Formula, System, Theory, Remark, Result
ScF3(100) slab at its fivefold-coordinated site, "reaction Sc* + 3 F* + PEt3(g) → Sc vacancy + ScF3(PEt3)(g) at a top Sc atom (originally bonded to 5 F), simulation cell with a 1.62 nm² cross-section parallel to the surface", HSE06-D3(BJ)//r2SCAN+rVV10, not checked against measurements; includes a rearrangement of the surface; the vacancy's form may be peculiar to r2SCAN+rVV10, overall reaction energy per atom removed 4.32 eV
the reaction CoCl2* → CoCl* + Cl* on Co/Si-terminated CoSi(100) precovered with 8.5 Cl per nm², 1.17 nm² cell, harmonic transition-state theory on r2SCAN+rVV10//rev-vdW-DF2, "the same calculation in rev-vdW-DF2 missed its lab check on clean surfaces' barriers; the surface itself rearranges; the energy of spin polarization is rev-vdW-DF2's; the layer rearranges into a higher form than its reference, and a lower one may exist; an adsorbed state may be short-lived; the barrier may be too high, as the path starts above the reactants' lowest state; only an estimate, as no saddle converged; the slab's lower magnetic state isn't used; may be off by tenths of an eV, from the treatment of spin", log10 of the forward rate constant in s⁻¹ (200 °C) 1.2; log10 of the forward rate constant in s⁻¹ (300 °C) 3.2; log10 of the forward rate constant in s⁻¹ (400 °C) 4.5
"breakup of surface-bound CH3CH2CH2CH2 into an adsorbed CH3CH2CH2CH fragment and one hydrogen adatom on the scandium/silicon-terminated (010) face of ScSi (c the shortest axis, b the longest)", -, RPBE//rev-vdW-DF2, -, activation barrier from the adsorbed reactant 1.97 eV
the reaction Co(acac)3* → Co(CH3C(O)CHC(CH2)O)(acac)2* + H* on Co(0001), acac: acetylacetonate, harmonic transition-state theory on RPBE//rev-vdW-DF2, "close to its periodic image, so may depend on the cell's size; the barrier may be far too high, as the path may not begin at the reactant's lowest pose; it probably has a faster way to split; the reactant is unbound in this method, so this means little", log10 of the forward rate constant in s⁻¹ (200 °C) 4.5; log10 of the forward rate constant in s⁻¹ (300 °C) 5.9; log10 of the forward rate constant in s⁻¹ (400 °C) 6.9
"shorted PbZr0.5Ti0.5O3-based FeCAP (P4mm phase, (001) orientation) with V(001) electrodes", "16 cation planes thick, ending in (Zr,Ti)O2 below and PbO above, ordered alloy, bcc V strained to fit the film, single domain, polarized away from the top interface, planes counted from the interface that the polarization points away from", r2SCAN+rVV10, not checked against measurements; the electrode is strained by up to 5.3%; an interface reacted, density of states at the Fermi level in cation plane 13 0.0047 per eV per cation; density of states at the Fermi level in cation plane 14 0.15 per eV per cation; density of states at the Fermi level in cation plane 15 0.013 per eV per cation; density of states at the Fermi level in cation plane 16 0.37 per eV per cation
reaction Ir(MeCp)(cod)* → Ir(cyclo[CCH2CH2CHCHCH2CH2CH])(MeCp)* + H* on Ir(111) precovered with 3.7 N per nm², "1.61 nm² cell, cod: 1,5-cyclooctadiene", r2SCAN+rVV10//rev-vdW-DF2, the same calculation in rev-vdW-DF2 missed its lab check on clean surfaces' barriers, activation barrier from the adsorbed reactant 0.60 eV
amorphous phase of In-Ga-Zn-O with 1:3:6 cation stoichiometry, "O atom (bonded to 1 In, 1 Ga and 2 Zn; 2.71 Å from the defect) at interstitial H (charge -1; as H on metal; nearest metals Zn at 1.7 Å, Ga at 1.9 Å, Ga at 2.8 Å, In at 2.8 Å and Zn at 2.9 Å)", r2SCAN, "such values missed their lab check; a learned potential made the glass; usually not the lowest form at this charge; the sign means little, as η is near 1", quadrupole coupling C_Q of ¹⁷O -2.45 MHz; field-gradient asymmetry η 0.95
Re monomer on Ti(0001), -, PBEsol, the program warned about an electronic state, distance to the nearest Ti atom (at its lowest site) 2.32 Å; height above the clean surface's outermost atom (at its lowest site) 1.53 Å; magnitude of its Hirshfeld spin moment (at its lowest site) 0.01 μB